Computed values

* one added water molecule (whole or as two hydroxyls) in amorphous Ga-Zn oxide (Ga:Zn = 2:1), at a site beside a void where it rests at charge 0 as two hydroxyls, with O bonded to Ga at 1.88 Å, Ga at 1.95 Å, and O bonded to Ga at 1.83 Å, Fermi level at the conduction band minimum, against water vapour: HISS (remark: a learned potential made the glass; not checked against measurements, and a related check on crystals missed; without dispersion; one site in one model; includes a lasting rearrangement of the glass) E_form, charge state 0 -0.84 eV
* Si-terminated C49-TiSi₂(021) (unit cell with a < c < b) with an adsorbed layer of CHC, 1.36 nm² of surface per periodic cell: r²SCAN+rVV10//rev-vdW-DF2 (remark: not checked against measurements; the surface itself rearranges) mean energy of formation per adsorbate from CH₄(g) and H₂(g) at 5.2 per nm² 2.96 eV, mean energy of formation per adsorbate from CH₄(g) and H₂(g) at 7.4 per nm² 3.13 eV, mean energy of formation per adsorbate from CH₄(g) and H₂(g) at 8.1 per nm² 3.19 eV, mean energy of formation per adsorbate from CH₄(g) and H₂(g) at 8.8 per nm² 3.26 eV, mean energy of formation per adsorbate from CH₄(g) and H₂(g) at 11.1 per nm² 3.45 eV, mean energy of formation per adsorbate from CH₄(g) and H₂(g) at 14.7 per nm² 3.92 eV
* amorphous HfO2 with 6.7 OH per nm², C atom (bonded to 3 H and C; one of 4 alike) of intact adsorbed SiH3(NiPr2), coverage 0.84 per nm²: HSE06 ΔSCF on r²SCAN+rVV10 geometries (remark: its lab check passed, but had no case like this; one small patch, and a learned potential made the glass) C 1s binding energy (referenced to the vacuum level of the adsorbate-free surface, calibrated to one measured line) 289.85 eV
* bare (100) face of TiN, reaction [CH3O]* + Ru(tmm)(CO)3 → [CH3O]Ru(tmm)(CO)2* + CO (Ru(tmm)(CO)3 = tricarbonyl(trimethylenemethane)ruthenium) at a full inhibitor layer of trimethoxy(propyl)silane (bound by Si(nPr)(OMe)3 → SiC5H13O2* + CH3O*; 1.7 per nm²), cell footprint 1.78 nm², gas pressure set to 10 Pa: transition-state theory on rev-vdW-DF2//r²SCAN+rVV10 (remark: not checked against measurements; from a constrained structure, not a true saddle; the constraint may raise the top; with estimated vibrations) decadic logarithm of the reaction probability per incident molecule at 250 °C -24.9
* SmScO3 in Pnma: GGA-PBEsol static k value (at 0 K) 25.2
* low-density amorphous InGaZnO₄ (4.75 g/cm³), O atom (bonded to 1 Ga and 2 Zn at 1.76 to 1.97 Å), quenched, defect-free, sample ID 5: r²SCAN with semicore states (remark: such values missed their lab check; a learned potential made the glass; the sign means little, as η is near 1) ¹⁷O C_Q 4.69 MHz
* HfZrO4 in P21, F on O's site, an ordered alloy, on the 2a site with 2 Zr + 1 Hf + 1 O neighbours at a mean 2.21 Å: r²SCAN d_min(F–Zr), q = 0 2.20 Å, F displacement from the ideal lattice site, charge state 0 0.02 Å, d_min(F–Zr), q = -1 2.16 Å, F displacement from the ideal lattice site, charge state -1 0.55 Å
* amorphous In-Ga-Zn oxide (In:Ga:Zn = 3:1:1), In atom (bonded to 5 O; 3.52 Å from the defect) at an O vacancy (charge +2; the missing O was bonded to 3 In; nearest metals In at 2.6 Å, In at 2.6 Å, In at 2.7 Å, In at 3.1 Å and In at 3.5 Å): LAK on r²SCAN geometries (remark: such values missed their lab check, which had only other elements; a learned potential made the glass) ¹¹⁵In quadrupolar coupling constant C_Q -166 MHz
* Os in P63/mmc, free-standing 1.73 nm thick (0001) film, 8 atomic layers: r²SCAN (remark: this method missed its lab check on elements' work functions) workfunction ϕ 5.35 eV
* charge-compensated Y/Si co-doped polar orthorhombic HfO₂ (Pca2_1) with Y on 6.25% and Si on 3.12% of cation sites and vacancies on 1.56% of O sites, all stresses relaxed to zero, one SQS model Hf₂₉Y₂SiO₆₃, homogeneous (not domain-wall) switching with polar and spacer layers swapped: r²SCAN+rVV10 (remark: not checked against measurements; includes an atom's hop to another site; another path to the same state is lower) energy barrier for polarization reversal 99.4 meV per formula unit
* one H atom captured in an O vacancy in a-InGaZnO_x (In:Ga:Zn = 2:1:1), charge state 0, H–Zn bonds 1.68 and 1.77 Å, H–In bond 2.44 Å, shortest H–O distance 2.59 Å: r²SCAN (remark: a learned potential made the glass) Bader charge on H -0.47 e
* gas-phase reaction NbF4I → NbF4 + I: a collision-limit estimate on ωB97M(2)//PBE0-D3(BJ) (remark: not checked against measurements) maximum possible log10 k∞ at 200 °C, k∞ in s⁻¹ -6.4, maximum possible log10 k∞ at 300 °C, k∞ in s⁻¹ -2.3, maximum possible log10 k∞ at 400 °C, k∞ in s⁻¹ 0.5